Q: What does r2SCAN meta-GGA give for Ba2NiPd3Sb4 (P-4m2)?
A: The bare conduction-electron plasma energy E<sub>p</sub> is 3.94 eV, the lowest unscreened intraband plasma energy over electric-field directions is 1.55 eV, the lowest-energy plasmon is 12.14 eV, the −ε<sub>1</sub>/ε<sub>2</sub> at 633 nm is 0.36, the solar absorptance of an opaque sample is 45 % and the daylight transmission at 10 nm thickness is 49 %.

Task: estimate the r2SCAN meta-GGA result for Mg8Rh2Zn (C2/m).
Answer: bare conduction-electron plasma energy E<sub>p</sub> 4.67 eV, lowest unscreened intraband plasma energy over electric-field directions 3.96 eV, lowest-energy plasmon 12.40 eV, −ε<sub>1</sub>/ε<sub>2</sub> at 633 nm 0.40, solar absorptance of an opaque sample 31 % and daylight transmission at 10 nm thickness 21 %

Task: estimate the r2SCAN meta-GGA result for Nb<sub>12</sub>IrIn<sub>3</sub> (Pmmm, orthorhombic).
Answer: bare conduction-electron plasma energy E<sub>p</sub> 2.70 eV, lowest unscreened intraband plasma energy over electric-field directions 2.25 eV, lowest-energy plasmon 19.47 eV, −ε<sub>1</sub>/ε<sub>2</sub> at 633 nm 0.19, solar absorptance of an opaque sample 35 % and daylight transmission at 10 nm thickness 16 %

Q: What does r2SCAN+rVV10 give for Ba<sub>2</sub>PtGe (R3m, rhombohedral)?
A: The bare conduction-electron plasma energy E<sub>p</sub> is 2.40 eV, the lowest unscreened intraband plasma energy over electric-field directions is 1.19 eV, the lowest-energy plasmon is 9.21 eV, the −ε<sub>1</sub>/ε<sub>2</sub> at 633 nm is 0.80, the solar absorptance of an opaque sample is 50 % and the daylight transmission at 10 nm thickness is 57 %.

Q: What does r2SCAN meta-GGA give for Sc<sub>4</sub>Pt<sub>2</sub>Ga<sub>5</sub> (P2/m, monoclinic)?
A: The bare conduction-electron plasma energy E<sub>p</sub> is 4.00 eV, the lowest unscreened intraband plasma energy over electric-field directions is 2.82 eV, the lowest-energy plasmon is 13.50 eV, the −ε<sub>1</sub>/ε<sub>2</sub> at 633 nm is 0.42, the solar absorptance of an opaque sample is 37 % and the daylight transmission at 10 nm thickness is 29 %.

Q: What does r2SCAN meta-GGA give for Cr3MnAl2 (P4mm)?
A: The bare conduction-electron plasma energy E<sub>p</sub> is 2.13 eV, the lowest unscreened intraband plasma energy over electric-field directions is 1.35 eV, the lowest-energy plasmon is 17.59 eV, the solar absorptance of an opaque sample is 48 %, the daylight transmission at 10 nm thickness is 19 % and the energy width ΔE of the hyperbolic window is 0.00 eV.

Task: estimate the r2SCAN meta-GGA result for Cu<sub>3</sub>ZrSe<sub>4</sub> (P-43m, cubic).
Answer: bare conduction-electron plasma energy E<sub>p</sub> 2.19 eV, lowest-energy plasmon 15.18 eV, solar absorptance of an opaque sample 77 %, daylight transmission at 10 nm thickness 88 % and average imaginary part of the interband relative permittivity (800–2500 nm) 3.5

Task: estimate the r2SCAN meta-GGA result for HfZr5In2 (Pbam).
Answer: bare conduction-electron plasma energy E<sub>p</sub> 3.50 eV, lowest-energy plasmon 15.92 eV, −ε<sub>1</sub>/ε<sub>2</sub> at 633 nm 0.14, solar absorptance of an opaque sample 38 %, daylight transmission at 10 nm thickness 22 % and energy width ΔE of the hyperbolic window 0.00 eV

Task: estimate the r2SCAN meta-GGA result for LaRh<sub>6</sub>Si<sub>4</sub> (P-6m2, hexagonal).
Answer: bare conduction-electron plasma energy E<sub>p</sub> 3.42 eV, lowest unscreened intraband plasma energy over electric-field directions 3.22 eV, lowest-energy plasmon 17.75 eV, solar absorptance of an opaque sample 46 %, daylight transmission at 10 nm thickness 21 % and energy width ΔE of the hyperbolic window 0.00 eV

Task: estimate the r2SCAN meta-GGA result for Sc4GaC2Bi (P-6m2).
Answer: bare conduction-electron plasma energy E<sub>p</sub> 4.37 eV, lowest unscreened intraband plasma energy over electric-field directions 0.50 eV, lowest-energy plasmon 13.15 eV, solar absorptance of an opaque sample 47 %, daylight transmission at 10 nm thickness 34 % and energy width ΔE of the hyperbolic window 0.34 eV

Task: estimate the r2SCAN meta-GGA result for SrNiSi (Pnma, orthorhombic).
Answer: bare conduction-electron plasma energy E<sub>p</sub> 2.35 eV, lowest unscreened intraband plasma energy over electric-field directions 1.57 eV, lowest-energy plasmon 3.78 eV, width of the transparency window above the plasmon 0.00 eV, −ε<sub>1</sub>/ε<sub>2</sub> at 633 nm 0.10 and solar absorptance of an opaque sample 49 %

Task: estimate the r2SCAN meta-GGA result for cubic Laves phase CeNi<sub>2</sub>.
Answer: bare conduction-electron plasma energy E<sub>p</sub> 2.93 eV, lowest-energy plasmon 13.66 eV, solar absorptance of an opaque sample 36 %, daylight transmission at 10 nm thickness 11 % and average imaginary part of the interband relative permittivity (800–2500 nm) 60